Relaxed structures from a DFT study of these cases:
- tetrakis(ethylmethylamido)hafnium adsorbed on TiN(111), with a full layer of O in the places of the next N, and H on one O in three
- the reaction O-H* + Hf(NEtMe)4 → O-Hf(NEtMe)3* + HNEtMe (with further changes of bonds; Hf(NEtMe)4 = tetrakis(ethylmethylamido)hafnium) on TiN(111), with a full layer of O in the places of the next N, and H on one O in three

They can include metastable forms and reference structures, such as a clean host or a free molecule. Learned potentials proposed many of the starting structures, and made any amorphous part.

A slab (C12H39HfN67O42Ti84), relaxed in r2SCAN+rVV10 with the first 84 atoms held:
245
Lattice="13.6884 0 0 -6.8442 11.8545 0 0 0 32.5" pbc="T T F"
O 4.563 0 6
O 1.629 0.565 6
O 12.385 1.129 6
O 9.452 1.694 6
O 6.518 2.258 6
O 3.585 2.823 6
O 0.652 3.387 6
O -2.281 3.952 6
O 8.474 4.516 6
O 5.541 5.081 6
O 2.607 5.645 6
O -0.326 6.21 6
O -3.259 6.774 6
O 7.496 7.339 6
O 4.563 7.903 6
O 1.63 8.467 6
O -1.304 9.032 6
O -4.237 9.597 6
O 6.518 10.161 6
O 3.585 10.726 6
O 0.652 11.29 6
Ti 9.126 0 6.95
Ti 6.192 0.565 6.95
Ti 3.259 1.129 6.95
Ti 0.326 1.694 6.95
Ti 11.081 2.258 6.95
Ti 8.148 2.823 6.95
Ti 5.215 3.387 6.95
Ti 2.281 3.952 6.95
Ti -0.652 4.516 6.95
Ti 10.103 5.081 6.95
Ti 7.17 5.645 6.95
Ti 4.237 6.21 6.95
Ti 1.304 6.774 6.95
Ti -1.63 7.339 6.95
Ti -4.563 7.903 6.95
Ti 6.192 8.467 6.95
Ti 3.259 9.032 6.95
Ti 0.326 9.597 6.95
Ti -2.607 10.161 6.95
Ti -5.541 10.726 6.95
Ti 5.215 11.29 6.95
N 0 0 8.17
N 10.755 0.565 8.17
N 7.822 1.129 8.17
N 4.889 1.694 8.17
N 1.956 2.258 8.17
N -0.978 2.823 8.17
N 9.777 3.387 8.17
N 6.844 3.952 8.17
N 3.911 4.516 8.17
N 0.978 5.081 8.17
N -1.956 5.645 8.17
N 8.8 6.21 8.17
N 5.866 6.774 8.17
N 2.933 7.339 8.17
N 0 7.903 8.17
N -2.933 8.467 8.17
N 7.822 9.032 8.17
N 4.889 9.597 8.17
N 1.956 10.161 8.17
N -0.978 10.726 8.17
N -3.911 11.29 8.17
Ti 4.563 0 9.389
Ti 1.629 0.565 9.389
Ti 12.385 1.129 9.389
Ti 9.452 1.694 9.389
Ti 6.518 2.258 9.389
Ti 3.585 2.823 9.389
Ti 0.652 3.387 9.389
Ti -2.281 3.952 9.389
Ti 8.474 4.516 9.389
Ti 5.541 5.081 9.389
Ti 2.607 5.645 9.389
Ti -0.326 6.21 9.389
Ti -3.259 6.774 9.389
Ti 7.496 7.339 9.389
Ti 4.563 7.903 9.389
Ti 1.63 8.467 9.389
Ti -1.304 9.032 9.389
Ti -4.237 9.597 9.389
Ti 6.518 10.161 9.389
Ti 3.585 10.726 9.389
Ti 0.652 11.29 9.389
N 9.122 0.004 10.612
N 6.195 0.567 10.612
N 3.258 1.126 10.613
N 0.323 1.697 10.613
N 11.085 2.26 10.612
N 8.146 2.819 10.612
N 5.211 3.391 10.613
N 2.285 3.954 10.613
N -0.652 4.512 10.613
N 10.1 5.083 10.612
N 7.174 5.647 10.613
N 4.236 6.206 10.613
N 1.3 6.777 10.613
N -1.626 7.34 10.612
N 9.125 7.9 10.611
N 6.189 8.471 10.612
N 3.262 9.034 10.613
N 0.325 9.593 10.612
N -2.611 10.165 10.613
N -5.537 10.728 10.611
N 5.213 11.286 10.613
Ti 0 0.001 11.833
Ti 10.754 0.563 11.834
Ti 4.888 1.695 11.834
Ti 1.956 2.259 11.835
Ti 9.776 3.388 11.833
Ti 6.845 3.953 11.834
Ti 0.977 5.081 11.836
Ti -1.955 5.646 11.833
Ti 8.8 6.213 11.848
Ti 5.866 6.775 11.834
Ti 2.932 7.34 11.834
Ti -2.933 8.467 11.833
Ti 7.823 9.034 11.833
Ti 4.89 9.596 11.849
Ti 1.956 10.163 11.835
Ti -0.978 10.728 11.834
Ti -3.914 11.291 11.849
Ti 7.82 1.129 11.85
Ti -0.978 2.824 11.851
Ti 3.911 4.517 11.852
Ti 0 7.904 11.851
N 1.64 0.557 13.069
N 12.388 1.141 13.065
N 9.439 1.689 13.065
N 6.527 2.252 13.065
N 3.586 2.835 13.068
N 0.64 3.384 13.07
N -2.272 3.944 13.065
N 8.473 4.525 13.066
N 5.529 5.078 13.068
N 2.616 5.638 13.07
N -0.324 6.222 13.07
N -3.27 6.771 13.066
N 7.506 7.33 13.066
N 4.565 7.916 13.066
N 1.619 8.464 13.066
N -1.296 9.024 13.065
N -4.234 9.611 13.066
N 6.506 10.159 13.066
N 3.589 10.723 13.069
N 0.655 11.303 13.065
N -2.29 11.853 13.068
Ti 11.006 2.232 14.245
Ti 5.273 3.337 14.244
Ti 10.16 5.027 14.239
Ti 7.094 5.617 14.249
Ti -4.548 7.985 14.246
Ti 6.255 8.416 14.247
Ti 3.184 9.011 14.245
Ti 0.341 9.675 14.24
Ti -2.545 10.109 14.247
Ti -5.619 10.701 14.248
Ti 5.227 11.371 14.247
Ti 6.137 0.547 14.254
Ti 3.279 1.211 14.251
Ti 0.387 1.64 14.25
Ti 8.159 2.882 14.258
Ti 2.204 3.926 14.251
Ti -0.637 4.597 14.253
Ti 4.253 6.293 14.251
Ti 1.366 6.723 14.252
Ti -1.708 7.313 14.251
Ti 2.325 11.82 14.264
O 13.686 0 15.27
O 10.755 0.57 15.268
O 4.89 1.696 15.273
O 1.957 2.257 15.27
O 9.778 3.38 15.251
O 6.847 3.953 15.272
O 0.977 5.082 15.272
O -1.959 5.644 15.27
O 5.869 6.775 15.269
O 2.934 7.343 15.272
O -2.933 8.469 15.27
O 7.823 9.033 15.269
O 1.958 10.162 15.27
O -0.98 10.722 15.256
O 7.814 1.135 15.408
O -0.982 2.817 15.38
O 3.912 4.518 15.384
O 8.8 6.214 15.376
O 0.001 7.908 15.383
O 4.895 9.596 15.372
O -3.91 11.291 15.382
H -1.005 2.79 16.344
H 3.907 4.521 16.346
H 8.808 6.224 16.338
H 0.008 7.921 16.345
H 4.909 9.597 16.336
H -3.921 11.288 16.344
H 7.772 1.173 16.42
H 5.754 0.267 17.247
H 10.443 4.849 17.306
H 0.841 10.499 17.284
H 6.243 2.851 17.352
H 8.803 4.26 17.434
H 3.016 11.294 17.414
H 3.386 8.93 17.57
H 4.736 11.155 17.701
C 9.698 4.479 18.024
C 6.388 0.152 18.135
H -1.496 3.656 18.052
H -0.613 9.872 18.065
C 0.171 10.629 18.136
N 7.374 1.234 18.179
C 3.749 10.995 18.174
C 6.682 2.523 18.301
H 9.083 6.502 18.543
C 3.56 9.507 18.483
N 10.193 3.238 18.611
H 7.375 3.321 18.609
C 11.607 3.325 18.927
H 5.711 0.252 19.001
C 9.39 5.576 19.042
H 4.427 9.085 18.995
H 5.893 2.478 19.064
H 2.688 9.361 19.124
H 0.735 10.454 19.054
Hf 9.169 1.578 19.211
N 10.461 0.015 19.329
H 11.996 2.357 19.252
H 10.264 5.818 19.65
H -1.863 4.052 19.723
H 8.583 5.276 19.714
H 5.601 11.608 20.014
C 4.564 11.584 20.385
H 6.864 0.166 20.769
H 4.406 10.596 20.839
H 1.544 11.181 21.119
H 11.316 0.473 21.18
N 8.873 2.033 21.184
H 9.99 3.816 21.164
C 0.749 11.795 21.551
C 9.421 3.199 21.856
C 8.16 1.212 22.149
H 8.627 3.824 22.293
H 0.241 11.202 22.313
H 7.348 1.797 22.611
H 10.085 2.905 22.682
H 8.843 0.948 22.974

A slab (C12H39HfN67O42Ti84), relaxed in r2SCAN+rVV10 with the first 84 atoms held:
245
Lattice="13.6884 0 0 -6.8442 11.8545 0 0 0 32.5" pbc="T T F"
O 4.563 0 6
O 1.63 0.564 6
O 12.385 1.129 6
O 9.452 1.694 6
O 6.518 2.258 6
O 3.585 2.822 6
O 0.652 3.387 6
O -2.281 3.952 6
O 8.474 4.516 6
O 5.541 5.08 6
O 2.607 5.645 6
O -0.326 6.21 6
O -3.259 6.774 6
O 7.496 7.338 6
O 4.563 7.903 6
O 1.63 8.468 6
O -1.304 9.032 6
O -4.237 9.596 6
O 6.518 10.161 6
O 3.585 10.726 6
O 0.652 11.29 6
Ti 9.126 0 6.95
Ti 6.192 0.564 6.95
Ti 3.259 1.129 6.95
Ti 0.326 1.694 6.95
Ti 11.081 2.258 6.95
Ti 8.148 2.822 6.95
Ti 5.215 3.387 6.95
Ti 2.281 3.952 6.95
Ti -0.652 4.516 6.95
Ti 10.103 5.08 6.95
Ti 7.17 5.645 6.95
Ti 4.237 6.21 6.95
Ti 1.304 6.774 6.95
Ti -1.63 7.338 6.95
Ti -4.563 7.903 6.95
Ti 6.192 8.468 6.95
Ti 3.259 9.032 6.95
Ti 0.326 9.596 6.95
Ti -2.607 10.161 6.95
Ti -5.541 10.726 6.95
Ti 5.215 11.29 6.95
N 0 0 8.169
N 10.755 0.564 8.169
N 7.822 1.129 8.169
N 4.889 1.694 8.169
N 1.956 2.258 8.169
N -0.978 2.822 8.169
N 9.778 3.387 8.169
N 6.844 3.952 8.169
N 3.911 4.516 8.169
N 0.978 5.08 8.169
N -1.956 5.645 8.169
N 8.8 6.21 8.169
N 5.866 6.774 8.169
N 2.933 7.338 8.169
N 0 7.903 8.169
N -2.933 8.468 8.169
N 7.822 9.032 8.169
N 4.889 9.596 8.169
N 1.956 10.161 8.169
N -0.978 10.726 8.169
N -3.911 11.29 8.169
Ti 4.563 0 9.389
Ti 1.63 0.564 9.389
Ti 12.385 1.129 9.389
Ti 9.452 1.694 9.389
Ti 6.518 2.258 9.389
Ti 3.585 2.822 9.389
Ti 0.652 3.387 9.389
Ti -2.281 3.952 9.389
Ti 8.474 4.516 9.389
Ti 5.541 5.08 9.389
Ti 2.607 5.645 9.389
Ti -0.326 6.21 9.389
Ti -3.259 6.774 9.389
Ti 7.496 7.338 9.389
Ti 4.563 7.903 9.389
Ti 1.63 8.468 9.389
Ti -1.304 9.032 9.389
Ti -4.237 9.596 9.389
Ti 6.518 10.161 9.389
Ti 3.585 10.726 9.389
Ti 0.652 11.29 9.389
N 9.124 0.003 10.615
N 6.196 0.566 10.615
N 3.259 1.128 10.612
N 0.323 1.693 10.614
N 11.087 2.262 10.614
N 8.147 2.82 10.614
N 5.209 3.392 10.611
N 2.28 3.95 10.614
N -0.653 4.516 10.616
N 10.102 5.082 10.612
N 7.172 5.644 10.608
N 4.238 6.209 10.615
N 1.303 6.774 10.613
N -1.63 7.342 10.614
N 9.125 7.901 10.612
N 6.19 8.47 10.612
N 3.261 9.033 10.611
N 0.326 9.59 10.612
N -2.607 10.165 10.608
N -5.538 10.727 10.611
N 5.213 11.29 10.611
Ti 10.758 0.575 11.836
Ti 4.89 1.702 11.831
Ti 1.954 2.263 11.835
Ti -0.968 2.82 11.848
Ti 9.782 3.387 11.832
Ti 6.834 3.949 11.832
Ti 3.904 4.524 11.845
Ti 0.977 5.082 11.843
Ti -1.953 5.643 11.834
Ti 5.872 6.773 11.833
Ti 2.927 7.336 11.833
Ti -0.004 7.895 11.847
Ti -2.934 8.476 11.835
Ti 7.82 9.036 11.817
Ti 1.951 10.16 11.831
Ti -0.97 10.72 11.831
Ti 6.841 11.852 11.84
Ti 7.823 1.13 11.856
Ti 8.796 6.217 11.853
Ti 4.894 9.597 11.854
Ti -3.914 11.286 11.853
N 1.638 0.562 13.055
N 12.386 1.134 13.075
N 9.439 1.691 13.07
N 6.528 2.253 13.066
N 3.585 2.824 13.074
N 0.633 3.379 13.076
N 11.404 3.953 13.076
N 8.476 4.527 13.055
N 5.535 5.08 13.07
N 2.622 5.633 13.074
N -0.324 6.229 13.074
N -3.266 6.77 13.054
N 7.493 7.348 13.057
N 4.564 7.91 13.051
N 1.625 8.468 13.073
N -1.299 9.03 13.071
N -4.24 9.594 13.059
N 6.524 10.16 13.061
N 3.592 10.721 13.054
N 0.657 11.302 13.066
N -2.289 11.852 13.052
Ti 6.115 0.542 14.237
Ti 11.004 2.232 14.244
Ti 8.161 2.908 14.244
Ti 5.275 3.336 14.244
Ti 2.199 3.917 14.247
Ti -0.645 4.606 14.246
Ti 4.267 6.289 14.25
Ti 1.375 6.721 14.248
Ti -1.713 7.328 14.249
Ti -4.544 7.913 14.226
Ti 6.186 8.447 14.231
Ti 0.341 9.678 14.242
Ti -5.554 10.743 14.23
Ti 2.348 11.799 14.247
Ti 3.268 1.151 14.281
Ti 0.377 1.625 14.254
Ti 10.114 5.07 14.296
Ti 7.146 5.639 14.259
Ti 3.235 9.027 14.272
Ti -2.585 10.141 14.265
Ti 5.223 11.317 14.257
O 10.76 0.564 15.277
O 4.886 1.694 15.278
O 1.958 2.248 15.281
O 9.778 3.393 15.281
O 6.839 3.962 15.274
O 0.977 5.081 15.277
O -1.967 5.652 15.282
O 8.791 6.211 15.251
O 5.882 6.786 15.299
O 2.943 7.344 15.277
O -2.95 8.484 15.298
O 4.882 9.592 15.261
O 1.959 10.158 15.279
O -0.98 10.723 15.272
O -3.897 11.29 15.261
O 6.846 11.821 15.323
O 7.821 1.131 15.379
O -0.979 2.826 15.387
O 3.908 4.516 15.383
O 0.003 7.904 15.383
O 7.829 9.034 15.566
H 7.814 1.133 16.341
H -0.998 2.873 16.346
H 3.894 4.503 16.344
H 0.02 7.901 16.344
H 8.454 6.856 16.61
H 5.267 9.584 16.658
H -4.16 10.982 16.685
H -1.899 11.744 17.24
H 2.954 8.838 17.295
H 8.462 4.385 17.368
H 6.611 6.086 17.393
H -3.297 7.655 17.432
H 0.895 0.553 17.456
H 2.527 1.161 17.504
N 8.378 7.132 17.625
Hf 7.72 9.266 17.599
H 4.055 11.176 17.576
H 5.693 11.782 17.583
N 5.55 9.681 17.705
N -4.48 10.91 17.714
H 10.147 5.975 17.826
H 5.102 7.661 17.916
C 1.856 0.431 17.957
C 5.037 11.035 18.031
C 7.406 6.113 18.143
C -3.896 6.982 18.05
H -2.903 9.631 18.188
C 7.989 4.718 18.294
C 3.292 8.727 18.326
C -2.138 11.631 18.298
C 4.805 8.594 18.404
H 7.175 4.025 18.512
C -3.252 10.617 18.504
H 4.452 0.754 18.71
H 2.84 7.819 18.728
H -1.241 11.275 18.809
H 2.927 9.572 18.912
H 1.765 0.62 19.027
H 8.713 4.659 19.111
H 6.974 6.461 19.081
H -3.754 7.206 19.104
H 4.973 11.176 19.109
H 5.146 8.556 19.443
H 7.094 10.958 19.426
H -3.538 10.544 19.556
N 7.855 8.991 19.658
C 7.391 10.253 20.211
H 8.328 7.076 20.329
C 8.171 8.073 20.736
H -5.535 10.778 20.801
H -3.397 8.502 20.934
H 6.505 10.118 20.851
H 7.304 7.992 21.414
C -4.288 8.451 21.563
H -4.405 9.415 22.06
H -4.114 7.703 22.339
